DFT results

r2SCAN+U predicts that Cu2O3Pt (Cccm, #66) has a G-modulus of 44 GPa and a Young's modulus E of 122 GPa.
r2SCAN+U predicts that Cu6GeLi2O12Ti3 (P-1, #2) has a G-modulus of 50 GPa and a Young's modulus E of 134 GPa.